Computed values

With LDA+U, we obtain for triclinic Cu₂As₂ClF₉ (P1) (middle pair) (remark: not the ground state) a net spin moment of the cell of 4 μB and a largest spin moment on one atom of 0.768 μB.
With DFT (PBEsol), we obtain for a neutral nitrogen monovacancy (site 2 of 6) in monoclinic AlB₂N₃ (Pm) (48-atom supercell) a net spin moment of the cell of 1 μB and a largest spin moment on one atom of 0.098 μB.
With DFT (PBEsol), we obtain for a neutral barium monovacancy (site 2 of 2) in rhombohedral Ba₂BiNbO₆ (R3) (30-atom supercell) (remark: doubtful) a net spin moment of the cell of 0.422 μB and a largest spin moment on one atom of 0.064 μB.
With DFT (PBEsol), we obtain for calcium-site silver in monoclinic Ca₂WO₅ (C2) (1 out of 8) (remark: doubtful: the cell isn't fully relaxed) a net spin moment of the cell of 1 μB and a largest spin moment on one atom of 0.391 μB.